PBEsol gives Sc2RuIr (space group Fm-3m, no. 225) a near-Fermi-level density of states (DOS, window half-width ≈ 0.2 eV) of 0.443 states/eV per atom, an average Fermi velocity of 7.508 10⁵ m/s, a G_Hill of 79.60 GPa, a polycrystalline Young's modulus (Hill) of 207.0 GPa, a c11 of 294.1 GPa and a c12 of 112.0 GPa.

LDA gives InAu2ZnAl (space group P3m1, no. 156) a near-Fermi-level density of states (DOS, window half-width ≈ 0.2 eV) of 0.256 states/eV per atom.

WC gives MgMoAu2 (space group P4/mmm, no. 123) (lattice fixed to that of MgMoIr2) a near-Fermi-level density of states (DOS, window half-width ≈ 0.2 eV) of 0.422 states/eV per atom and an average Fermi velocity of 5.760 10⁵ m/s.

vdW-DF-C09 gives PtB (space group I41/amd, no. 141) a near-Fermi-level density of states (DOS, window half-width ≈ 0.2 eV) of 0.471 states/eV per atom.

r2SCAN gives RuRh2Pt (space group I-4m2, no. 119) (+1% uniaxial strain parallel to [001]) a near-Fermi-level density of states (DOS, window half-width ≈ 0.2 eV) of 1.166 states/eV per atom, an average Fermi velocity of 4.625 10⁵ m/s, an energy difference ΔE with respect to the unstrained lattice of 1.347 meV/atom and a uniaxial stress (+ tensile, − compressive) of 3.235 GPa.

HSE06 predicts that PdPt3Te4 (space group C2/m) has a near-Fermi-level density of states (DOS, window half-width ≈ 0.2 eV) of 0.412 states/eV per atom.

PBEsol predicts that In3Ga2N4As (space group R3m, no. 160) has a near-Fermi-level density of states (DOS, window half-width ≈ 0.2 eV) of 0.037 states/eV per atom.

WC gives Sr2CdAu (space group Amm2, no. 38) (lattice fixed to that of Sr2MgAu) a near-Fermi-level density of states (DOS, window half-width ≈ 0.2 eV) of 0.634 states/eV per atom and an average Fermi velocity of 4.512 10⁵ m/s.